otherwise H-terminated Si(001)-(2×1) with rebonded SB steps, reaction Si2H6(g) → Si2H5* + H* (dissociative adsorption) at two neighbouring rebonded atoms at a step's foot (bare Si and bare Si), 4.73 nm² supercell
functional: r2SCAN+rVV10
transition-state interatomic distance of the Si–Si bond made in the reaction: 3.04 Å
TS distance between the H and Si atoms that become bonded: 2.10 Å
d(Si–H) at the TS (bond cleaved): 1.56 Å
lower bound on ν‡ (imaginary mode, absolute value): 253 cm⁻¹